Computed values

Cu2Sb-type AlMnGe in P4/nmm, no. 129, (001) facet, 17.5 Å film | PBEsol | surface energy per unit area 1.47 J/m²
TaAlO4 in C2/c, no. 15, (010) facet, 5.0 Å film | PBE (remark: doubtful: it includes the strain energy of another functional's geometry) | surface energy per unit area 1.43 J/m²
Al2Ga2P3As in Cm, no. 8, (010) facet, 3.9 Å film | PBE | surface energy per unit area 0.60 J/m²
Al3NiPt in P3m1, no. 156, (11-20) facet, 6.2 Å film | r²SCAN+rVV10 (remark: doubtful: it includes the strain energy of another functional's geometry) | surface energy per unit area 1.88 J/m²
Al2NP in P3m1, (11-20) surface, 6.9 Å film | PBEsol | surface energy per unit area 0.47 J/m²
Ag3As in P6_3/mmc, no. 194, (0001) facet, 4.8 Å film | PET-OMat-S (machine-learned potential) | surface energy per unit area 0.53 J/m²
rutile MgF2 in P42/mnm, (001) surface, 6.0 Å film | PW91 (remark: doubtful: it includes the strain energy of another functional's geometry) | surface energy per unit area 0.87 J/m²
CuLaOS in P-6m2, no. 187, (11-20) facet, 6.0 Å film | PBE | surface energy per unit area 0.31 J/m²
AlYSi in Cmcm, no. 63, (100) facet, 8.0 Å film | r2SCAN (remark: doubtful: it includes the strain energy of another functional's geometry) | surface energy per unit area 1.34 J/m²
WTa in Cmmm, no. 65, (010) facet, 9.3 Å film | PBE | surface energy per unit area 2.69 J/m²
Ni2HfSi2 in I4/mmm, no. 139, (100) facet, 5.6 Å film | PBE | surface energy per unit area 2.35 J/m²
CaN2 in I4/mmm, no. 139, (100) facet, 7.1 Å film | MACE-MPA-0 (machine-learned potential) | surface energy per unit area 0.43 J/m²